DFT results

formula; system; functional; remark; result
second transition state in the aqueous oxidation of the Si-H bond of Si(SiH3)2F-H (a cluster model of silicon) by ClO⁻; "3 further explicit waters, etchant at 1 mol/L, multistep oxidation; at this point: H-O forms, Si-H breaks and O-Cl breaks"; B3LYP-D4/C-PCM; -; "r(Si–H_leaving) 1.602 Å; unsigned wavenumber of the imaginary mode 431 cm⁻¹"
gas-phase oxidative addition TaHCp2 + SiH4 → TaH2(SiH3)Cp2; -; ωB97X-D3(BJ); -; "silicon–hydrogen distance across the broken bond in the product 2.44 Å; Mayer bond order (MBO) of the cleaved Si–H bond in the product 0.06; distance between the newly bonded Ta and Si atoms in the product 2.58 Å; Mayer bond order of the new Ta-Si bond in the product 0.92; distance between the newly bonded Ta and H atoms in the product 1.75 Å; Mayer bond order of the new Ta-H bond in the product 0.86"
gas-phase reaction of NiCl2 with SiHCl3 giving the oxidative-addition product NiH(SiCl3)Cl2; -; ωB97X-D3(BJ); "a species has a lower, rearranged form; a species has a lower isomer; a species is a high-lying quintet, not what would really form"; "silicon–hydrogen distance across the broken bond in the product 3.70 Å; Mayer bond order (MBO) of the cleaved Si–H bond in the product 0.00; distance between the newly bonded Ni and Si atoms in the product 2.82 Å; Mayer bond order of the new Ni-Si bond in the product 0.28; distance between the newly bonded Ni and H atoms in the product 1.68 Å; Mayer bond order of the new Ni-H bond in the product 0.57"
formation of Si(CH3)3 and CHF3 from SiH(CH3)3 and CF3 via gas-phase abstraction; -; ωB97X-D3(BJ); -; "distance between the Si and H atoms of the reacting bond in the first reactant 1.49 Å; Si-H Mayer BO (reacting bond, reactant 1) 0.94; Hirshfeld charge of Si in the first reactant 0.36 e"
second transition state in the aqueous oxidation of the Si-H bond of SiF3-H by H2O2 with HF; "3 further explicit waters, etchant at 1 mol/L, its parts already together, multistep oxidation; at this point: H-O forms, Si-H breaks and O-O breaks"; B3LYP-D4/C-PCM; -; "r(Si–H_leaving) 1.551 Å; unsigned wavenumber of the imaginary mode 595 cm⁻¹"
first transition state in the aqueous cleavage of the Si-H bond of Si(SiH3)2(OH)-H (a cluster model of silicon) by water (helped by H3PO4); "3 further explicit waters, etchant at 1 mol/L, associative path; at this point: Si-O forms and 2 H transfers"; B3LYP-D4/C-PCM; -; "r(Si–H_leaving) 1.545 Å; unsigned wavenumber of the imaginary mode 521 cm⁻¹; Si-O distance (forming bond) 1.822 Å; angle θ between the incipient bond and the bond to the leaving group (LG) 167 degrees"
transition state of the gas-phase ligand exchange SiH3N(CH3)2 + In(CH3)3 → SiH2(CH3)(N(CH3)2) + InH(CH3)2; singlet-state reaction; ωB97X-D3(BJ); -; "breaking Si–H bond length 1.64 Å; Si-H Mayer bond order (breaking bond) 0.56; breaking In–C bond length 2.32 Å; In-C Mayer bond order (breaking bond) 0.56; Si-C distance (forming bond) 2.33 Å; MBO of the forming Si–C bond 0.52"
the second transition state in the aqueous oxidation of the Si-H bond of Si-H at a corner of a ten-atom cage cut from silicon and capped with H, as on a (111) face (a cluster model of silicon) by ClO⁻; "3 further explicit waters, etchant at 1 mol/L, multistep oxidation; at this point: H-O forms, Si-H breaks and O-Cl breaks"; B3LYP-D4/C-PCM; -; "r(Si–H_leaving) 1.562 Å; unsigned wavenumber of the imaginary mode 409 cm⁻¹"